r2SCAN meta-GGA predicts that Fe2Ni5Ir2 (space group C2/m, monoclinic) has a (Vxx − Vyy)/Vzz at the Fe site of 0.46, an EFG tensor eigenvalue Vzz for Ir of 6.55 ×10²¹ V/m², a (Vxx − Vyy)/Vzz at the Ir site of 0.57, a magnitude of CQ(Ir) of 129 MHz and a max. NQR freq. (Ir) of 68.1 MHz.
r2SCAN meta-GGA gives Cu3Au8Al2 (space group Cmmm) a (Vxx − Vyy)/Vzz at the Al site of 0.28.
r2SCAN meta-GGA gives the 119Sn Mössbauer spectrum of Ba2Ga2Sn (space group C2/m, monoclinic) a (Vxx − Vyy)/Vzz at the Sn site of 0.09.
r2SCAN+rVV10 gives Tl2AuBr5 (space group C2/m, monoclinic) a (Vxx − Vyy)/Vzz at the Tl site of 0.12, an EFG tensor eigenvalue Vzz for Au of 3.38 ×10²¹ V/m², a (Vxx − Vyy)/Vzz at the Au site of 0.07, a magnitude of CQ(Au) of 44.8 MHz and a max. NQR freq. (Au) of 22.4 MHz.
r2SCAN meta-GGA predicts that La3Mg3Ir2In (space group P-62m, hexagonal) has a (Vxx − Vyy)/Vzz at the La site of 0.11.
r2SCAN meta-GGA predicts that TiMnNi2Ir2Al2 (space group P-4m2, tetragonal) has a (Vxx − Vyy)/Vzz at the Ti site of 0.00, a magnitude of CQ(Ti) of 0.260 MHz and a max. NQR freq. (Ti) of 0.056 MHz.
r2SCAN meta-GGA predicts that ZrPd2Pt8 (space group C2/m, monoclinic) has a (Vxx − Vyy)/Vzz at the Pd site of 0.15.
r2SCAN meta-GGA predicts that FeRh2Pt (space group Pmm2) has a (Vxx − Vyy)/Vzz at the Fe site of 0.66, an EFG tensor eigenvalue Vzz for Pt of 1.32 ×10²¹ V/m² and a (Vxx − Vyy)/Vzz at the Pt site of 0.83.
r2SCAN+rVV10 predicts that SrHfTe3 (space group Pnma, orthorhombic) has a (Vxx − Vyy)/Vzz at the Hf site of 0.02.
r2SCAN meta-GGA predicts that WNiPt2 (space group Pmmm, orthorhombic) has a (Vxx − Vyy)/Vzz at the W site of 0.51.
r2SCAN meta-GGA predicts that MgMnIr2 (space group P4/mmm, tetragonal) has a (Vxx − Vyy)/Vzz at the Ir site of 0.55, a magnitude of CQ(Ir) of 113 MHz and a max. NQR freq. (Ir) of 59.5 MHz.
r2SCAN meta-GGA predicts that V2CrPt8 (space group C2/m, monoclinic) has a (Vxx − Vyy)/Vzz at the V site of 0.42.
r2SCAN meta-GGA gives WFeRuIr (space group Pmmm, orthorhombic) a (Vxx − Vyy)/Vzz at the W site of 0.90.
r2SCAN+rVV10 gives Tl2AgU2Se6 (space group C2/m, monoclinic) a (Vxx − Vyy)/Vzz at the Tl site of 0.12.
r2SCAN meta-GGA gives LaPtAg2 (space group Cmcm, orthorhombic) a (Vxx − Vyy)/Vzz at the La site of 0.36, an EFG tensor eigenvalue Vzz for Pt of 29.9 ×10²¹ V/m² and a (Vxx − Vyy)/Vzz at the Pt site of 0.31.
r2SCAN meta-GGA gives BaIr2Si9 (space group C2/c, monoclinic) a (Vxx − Vyy)/Vzz at the Ba site of 0.10.
r2SCAN meta-GGA gives MnCoPt6 (space group C2/m) a (Vxx − Vyy)/Vzz at the Mn site of 0.08.
r2SCAN meta-GGA predicts that Ba8NiAu2Zn (space group P2/m, monoclinic) has a (Vxx − Vyy)/Vzz at the Ni site of 0.06, an EFG tensor eigenvalue Vzz for Au of 2.16 ×10²¹ V/m² and a (Vxx − Vyy)/Vzz at the Au site of 0.52.
r2SCAN meta-GGA predicts that BaCa3Au (space group Pm-3m) has a (Vxx − Vyy)/Vzz at the Ca site of 0.00.
r2SCAN meta-GGA predicts that TaPt2Cu (space group Pmmn, orthorhombic) has a (Vxx − Vyy)/Vzz at the Ta site of 0.10, an EFG tensor eigenvalue Vzz for Pt of 5.64 ×10²¹ V/m² and a (Vxx − Vyy)/Vzz at the Pt site of 0.34.
r2SCAN meta-GGA gives RhIrPt6 (space group C2/m, monoclinic) a (Vxx − Vyy)/Vzz at the Rh site of 0.87, an EFG tensor eigenvalue Vzz for Ir of -0.93 ×10²¹ V/m², a (Vxx − Vyy)/Vzz at the Ir site of 0.28, a magnitude of CQ(Ir) of 18.3 MHz and a max. NQR freq. (Ir) of 9.29 MHz.
r2SCAN meta-GGA predicts that V2Ru3Ir (space group P2/m, monoclinic) has a (Vxx − Vyy)/Vzz at the V site of 0.10, an EFG tensor eigenvalue Vzz for Ir of -11.3 ×10²¹ V/m² and a (Vxx − Vyy)/Vzz at the Ir site of 0.12.
r2SCAN+rVV10 predicts that SrSb2 (space group P21/m) has a (Vxx − Vyy)/Vzz at the Sr site of 0.14.
r2SCAN meta-GGA gives TaIr (space group P21/m) a (Vxx − Vyy)/Vzz at the Ta site of 0.95, an EFG tensor eigenvalue Vzz for Ir of 5.64 ×10²¹ V/m² and a (Vxx − Vyy)/Vzz at the Ir site of 0.14.